First-principles data

When a film, in (101) orientation, of YNi$_{2}$Cu$_{4}$ (~8 Å thick, indexed on the ordered crystal's axes, outermost Cu replaced by Ag) is calculated with DFT (r2SCAN), the work function Φ is 4.51 eV.
When Ti substituting for Pb in rock-salt PbTe [Fm-3m] (1 in 16) is calculated with DFT (PBEsol) (remark: doubtful: the moment doesn't fit the electron count, so bands are partly filled on this k-mesh), the total spin moment m$_{s}$ of the cell is 1.493 Bohr magnetons and the largest atomic spin magnetic moment is 1.211 Bohr magnetons.
We ran DFT (PBEsol) on N$_{\mathrm{i}}^{0}$ in ZrPS [C2/m] (30-atom supercell) and found that its electronic DOS in a window of about ±0.4 eV centered on the Fermi energy is 0.163 states/eV per atom.
When Zr$_{4}$Co$_{7}$Ge$_{3}$Si$_{3}$ [R3m] is calculated with AM05, the electronic DOS in a window of about ±0.4 eV centered on the Fermi energy is 0.530 states/eV per atom.
When La$_{\mathrm{Pt}}^{0}$ in LaPt [Cmcm] (24-atom supercell) is calculated with DFT (PBEsol), the electronic DOS in a window of about ±0.4 eV centered on the Fermi energy is 0.756 states/eV per atom.
When Ba$_{4}$MgIn [P4/mmm] is calculated with DFT (r2SCAN) (remark: doubtful), the electronic DOS in a window of about ±0.2 eV centered on the Fermi energy is 0.763 states/eV per atom.
When FrLiAg$_{2}$S$_{2}$ [C2/m] is calculated with hybrid DFT (HSE06), the strong-absorption onset (α = 10 μm⁻¹) is 3.735 eV, the reflectivity R(λ = 589 nm) is 10.57 %, the refractive index at 589 nm is 1.963, the k at 589 nm is 0.000, the refractive index at 193 nm is 1.425 and the k at 193 nm is 1.119.
When BaMg$_{2}$S$_{3}$ [Immm] is calculated with MACE-MPA-0 (machine-learned potential), the volume is 23.7 Å³/atom.
We ran DFT (PBEsol) on a neutral Zn vacancy (4-fold site) in Zn2TiO4 [Imma] (28-atom cell, from the pure elements) (remark: doubtful) and found that its E$_{form}$ is 5.22 eV.
We ran DFT (PBEsol) on the (110) facet of Zr$_{2}$ZnIn [Pmmm] (d$_{slab}$ = 7.4 Å) and found that its electronic DOS in a window of about ±0.2 eV centered on the Fermi energy is 1.243 states/eV per atom.
When H$_{\mathrm{i}}^{0}$ in cotunnite-type calcium fluoride (24-atom supercell) is calculated with DFT (r2SCAN), the total spin moment m$_{s}$ of the cell is 1 Bohr magnetons and the largest atomic spin magnetic moment is 0.606 Bohr magnetons.
When inverse Heusler Mn$_{2}$CoSi is calculated with DFT (PBEsol), the electronic DOS in a window of about ±0.4 eV centered on the Fermi energy is 0.716 states/eV per atom, the spin polarization near the Fermi level is 70.00 %, the largest atomic spin magnetic moment is 2.495 Bohr magnetons, the magnetocrystalline anisotropy per atom (positive favours an easy axis over an easy plane) is 0.000 meV atom⁻¹, the magnetocrystalline anisotropy energy density (positive for an easy axis) is 0.000 MJ/m³ and the orbital moment m$_{orb}$ of the most strongly magnetic element is 0.012 Bohr magnetons.
When Na$_{\mathrm{Pb}}$ (next to 6 Te) in Pb$_{5}$STe$_{4}$ [C2/m] (1 in every 15 substituted) is calculated with DFT (r2SCAN), the average distance from the impurity site to the 6 nearest atoms is 3.215 Å and the relative change in volume per atom is -0.914 %.
When Ba$_{3}$SbClBr$_{2}$ [P4/mmm] is calculated with hybrid DFT (HSE06), the calculated energy band gap is 1.58 eV.
When V$_{2}$MoSi$_{2}$ [P4/mbm] is calculated with DFT (r2SCAN), the E$_{form}$ is -0.46 eV/atom.
When the (001) surface of FeB-type HfSi [Pnma] (10.4 Å film) is calculated with optB86b-vdW, the work function Φ is 4.21 eV.
When a neutral Alᵢ center in ordered In₀.₅Ga₀.₅AlO₃ [R3̄, No. 148] (cell size N_atoms = 40) is calculated with DFT (r2SCAN), the maximum host-atom displacement is 1.550 Å.
When the (001) facet of YbAuIn$_{2}$ [Cmcm] (d$_{slab}$ = 11.3 Å) is calculated with hybrid DFT (HSE06), the calculated energy band gap is 0.00 eV.
When a neutral Se vacancy (site 1 of 2) in Ga2SSe2 [Cc] (30-atom cell) is calculated with evGW0@r2SCAN, the calculated max. energy gap near E$_{F}$ is 2.679 eV and the calculated E$_{LUMO}$ − E$_{HOMO}$ is 2.679 eV.
When V$_{\mathrm{As}}^{0}$ in SnSi$_{2}$As$_{4}$ [P$\bar{4}$2m] (28-atom supercell) is calculated with DFT (PBEsol), the electronic DOS in a window of about ±0.4 eV centered on the Fermi energy is 0.230 states/eV per atom.
When the (11-20) surface of NaFeO6I [P312] (5.0 Å film) is calculated with DFT (r2SCAN), the ⟨d$_{NN}$⟩ is 1.834 Å, the separation of the film's two opposite outermost atomic planes is 4.496 Å and the min. internuclear distance is 1.633 Å.
When Bi$_{\mathrm{Te}}$ in a sheet of MoSeTe (1 in every 12 substituted) is calculated with HSEsol, the calculated max. energy gap near E$_{F}$ is 0.893 eV, the total spin moment m$_{s}$ of the cell is 1 Bohr magnetons and the largest atomic spin magnetic moment is 0.390 Bohr magnetons.
We ran hybrid DFT (HSE06) on potassium hexafluorozirconate (K$_{2}$ZrF$_{6}$) [C2/c] and found that its E$_{form}$ is -3.55 eV/atom.
When the (100) surface of Ca2Mg5Y [I4/mmm] (13.3 Å film) is calculated with DFT (PBEsol), the surface energy per unit area is 0.75 J/m2.
We ran WC on the (001) facet of Ba$_{2}$CuO$_{4}$ [I4/mmm] (d$_{slab}$ = 19.1 Å) and found that its electronic DOS in a window of about ±0.2 eV centered on the Fermi energy is 0.718 states/eV per atom.
When WTi$_{2}$VC$_{4}$ [C2/m] is calculated with PET-OMAD-S (machine-learned potential), the VRH shear modulus G is 169.1 GPa, the Hill Young's modulus E$_{H}$ is 421.0 GPa, the ν (Hill average) is 0.245, the aggregate compressional wave velocity V$_{P}$ is 7.843 km/s, the v$_{t}$ (polycrystal) is 4.560 km/s and the Debye temperature from elastic constants is 707.2 K.
We ran rVV10 on Bi substituting for Pt in Sn3PtS3Se5 [P3m1] (1 in 4) (remark: doubtful: the moment doesn't fit the electron count, so bands are partly filled on this k-mesh) and found that its calculated E$_{LUMO}$ − E$_{HOMO}$ is 0.000 eV.
When Sn substituting for Al (site 3 of 3) in In3Al3P5Sb [Pm] (1 in 6) is calculated with DFT (PBEsol), the energy of substitution is 1.62 eV.
We ran DFT (PBEsol) on the (10$\bar{1}$1) facet of Ag$_{5}$Al$_{2}$ [R$\bar{3}$m] (d$_{slab}$ = 7.5 Å) and found that its electronic DOS in a window of about ±0.2 eV centered on the Fermi energy is 0.384 states/eV per atom.
We ran DFT (PBEsol) on a film, in (11$\bar{2}$0) orientation, of SrAl (thickness ≈ 9 Å, Ga substituted for the outermost Al) and found that its calculated energy band gap is 0.00 eV.
When Te$_{\mathrm{Ti}}^{0}$ in a sheet of GeTiTe$_{3}$ (30-atom supercell) is calculated with r2SCAN+D3(BJ), the work function Φ is 4.73 eV.
When Sc$_{4}$BiTe$_{3}$ [Cmmm] is calculated with hybrid DFT (HSE06), the Debye temperature from elastic constants is 261.9 K.